Calculated properties

| Formula | Space group | Case | Functional | Remark | Energy of formation [eV] |
|---|---|---|---|---|---|
| HfZrTiTe6 | P3m1 | neutral Te vacancy (site 1 of 6), 36-atom cell, from the pure elements | HSE06+D3(BJ) | doubtful: it includes the strain energy of another functional's geometry | 3.79 |
| Ni3CuO | Pm-3m | neutral oxygen vacancy defect (VO), 40-atom cell, from the pure elements | r²SCAN | doubtful | 1.37 |
| WMo2Ge3Si3 | Cm | neutral germanium vacancy defect (VGe) (next to 3 Mo, 5 Si and 2 W), 27-atom cell, from the pure elements | r2SCAN+D3(BJ)-ATM | - | 2.55 |
| Zr3Ni4Ge2Si2 | C2/m | neutral H interstitial, 33-atom cell, from the pure elements | BEEF-vdW | doubtful: it includes the strain energy of another functional's geometry | 0.88 |
| Co2NiAl3 | P4/mmm | neutral N interstitial, 24-atom cell, from the pure elements | PET-OMat-S (machine-learned potential) | - | 1.49 |
| Pb7SnS8 | P4/mmm | neutral lead vacancy defect (VPb) (site 1 of 4), 32-atom cell, from the pure elements | DFT-LDA | doubtful: a reported test of magnetic order or of stability may not show what is said of it | 2.49 |
| Zr10Ga3Bi3 | P-62m | neutral zirconium vacancy defect (VZr) (next to 2 Bi, 3 Ga and 10 Zr), 32-atom cell, from the pure elements | r2SCAN+SOC | doubtful: it includes the strain energy of another functional's geometry | 3.02 |
| BaMnAl3 | Pm-3m | neutral antisite barium on the aluminum sublattice (BaAl), 40-atom cell, from the pure elements | PET-OMat-S (machine-learned potential) | - | 2.82 |